{"compound": "GaCl (gallium monochloride)", "space_group": "C2/m", "system": "shear strain of +2.4% between the [100] and [010] directions", "method": "r²SCAN+D3(BJ)", "calculated energy band gap [eV]": 0.81}
{"compound": "α-oxygen (O)", "system": "under 3 GPa", "method": "HSE06+D3(BJ)", "calculated energy band gap [eV]": 4.13}